Formula; Symmetry; Theory; Mean density of states in a window of roughly ±0.4 eV centred on EF [states/eV per atom]
GaCd2AgO4; Fmm2; SCAN; 0.251